interstitial F in the Ru(10-10) subsurface, F areal density 1.4 nm⁻², energetically preferred site in the top 2.15 Å of the solid; RPBE on rescaled rev-vdW-DF2 geometries (remark: the same calculation in rev-vdW-DF2 missed its lab check on pure metals; a host atom moved far off its site); E_abs of F (gas ref. HF − 0.5 H2, exothermic negative) 4.70 eV; relative energy vs. surface F 5.10 eV